DFT results

According to r2SCAN, BaNi2Sn2 (#129) has a shortest Ni–Sn bond length of 2.59 angstrom and a shortest Ba–Ni bond length of 3.44 angstrom.

According to r2SCAN, VFe2Pd5 (#55) has a shortest V–Pd bond length of 2.66 angstrom and a shortest Fe–Pd bond length of 2.67 angstrom.

According to r2SCAN+rVV10, KScIn2Cl6 (#148) has a shortest Sc–Cl bond length of 2.48 angstrom, a shortest K–Cl bond length of 3.06 angstrom and a shortest In–Cl bond length of 3.07 angstrom.

At the r2SCAN level, Ba8Ag3Au2 (#65) shows a shortest Ba–Au bond length of 3.42 angstrom and a shortest Ba–Ag bond length of 3.48 angstrom.